DFT results

When the (010) surface of Cu2InAlSeS3 (space group P1) (ending in Cu over S, from the bulk band edges) is calculated with r²SCAN, the valence band maximum below the vacuum level is 5.3 eV. We ran HSE06 on a (112) slab of tetragonal ordered Hf₀.₈₇₅Zr₀.₁₂₅O₂ (space group I4̄m2, no. 119) (terminated by a half layer of O, with a half layer of Hf, a half layer of O and 4 O beneath, from the bulk band edges) and found that its valence band maximum below the vacuum level is 7.4 eV.